Calculated properties

RbLaMnWO<sub>6</sub> in P2<sub>1</sub> was studied in r2SCAN+U, where its electrons per atom (filled shells, Rb 4p) equals 5.9, its band centre from the valence band top (filled shells, Rb 4p) equals -9.93 eV, its electrons per atom (filled shells, La 5d) equals 1.1, its band centre from the valence band top (filled shells, La 5d) equals -3.62 eV, its electrons per atom (filled shells, La 4f) equals 0.2 and its band centre from the valence band top (filled shells, La 4f) equals -2.59 eV.